First-principles data

reactant complex of the gas-phase protolysis Sc(Me-amd)3 + N2H4 → Sc(Me-amd)2(NH2NH) + HMe-amd, singlet; HMe-amd: N,N'-dimethylacetamidine, Me-amd: N,N'-dimethylacetamidinate by ωB97X-D3(BJ) => ΔS(298 K, 1 bar) relative to separated reactants -183.6 J/(mol K), Hirshfeld charge of the first reactant fragment -0.18 e
intermediate in the oxidative addition reaction RuCl2(CO)2 + SiH2Cl2 → RuH(SiHCl2)Cl2(CO)2 in the gas phase, singlet, with both the reactant and the product bonds by ωB97X-D3(BJ) => ΔS(298 K, 1 bar) relative to separated reactants -178.0 J/(mol K), bond length d_Ru–Cl of the additional bond between the two reacting species 2.55 Å, MBO(Ru–Cl) for the additional bond between reactants 1 and 2 0.34, bond length d_Cl–Si of the additional bond between the two reacting species 2.87 Å, MBO(Cl–Si) for the additional bond between reactants 1 and 2 0.19, Hirshfeld charge of the first reactant fragment -0.15 e